Simulation summary

Crystal	System	Functional	Remark	Base-10 logarithm of the per-site net rate in s⁻¹ at 150 °C, assuming no competing reactions	Base-10 logarithm of the per-site net rate in s⁻¹ at 250 °C, assuming no competing reactions	Base-10 logarithm of the per-site net rate in s⁻¹ at 350 °C, assuming no competing reactions	Base-10 logarithm of the per-site net rate in s⁻¹ at 450 °C, assuming no competing reactions
alpha-cristobalite SiO$_2$(101) with 4.9 surface hydroxyls per nm² present as single silanols	reaction BuSH → SBu* + H* (by S-H scission, opening one of the surface's Si-O bonds; BuSH = butanethiol), 1.63 nm² cell, gas at 10 Pa	transition-state theory on HSE06-D3(BJ)//r²SCAN+rVV10	r2SCAN+rVV10 missed its lab check on sticking probabilities; the product can fall back, so it assumes a further step that takes 1 s; with estimated vibrations	-25.7	-23.6	-22.2	-21.1
Si$_3$N$_4$ (amorphous, 4.3 F and 4.3 NH per nm² of surface)	reaction SiMe3(NMe2) → SiMe3* + NMe2* (opening one of the surface's Si-N bonds; SiMe3(NMe2) = (dimethylamino)trimethylsilane), 1.16 nm² cell, gas at 10 Pa	transition-state theory on r²SCAN+rVV10	this method missed its lab check on sticking probabilities; its edge-sharing tetrahedra may be unusually reactive; one patch of a glass that a learned potential made; the product can fall back, so it assumes a further step that takes 1 s; the saddle covers only part of the step; the slab has a lower form; with estimated vibrations	-8.3	-9.7	-10.8	-11.5